Calculated properties

At the PBE level, B2NP (R3m, #160) ((0001) plane strained biaxially by +1.5%, remaining dimensions unchanged) (remark: without LO-TO splitting) shows a highest phonon wavenumber at q = 0 (without LO–TO splitting) of 953 1/cm.